Simulation summary

## N at the Σ3 (111)[1-10] symmetric tilt grain boundary in bcc W, one solute atom per 0.70 nm²
r2SCAN results
remark: not checked against measurements
ΔE_seg,FS of an interstitial solute from bulk W, no solute repositioning after cleavage (negative if bound): -3.01 eV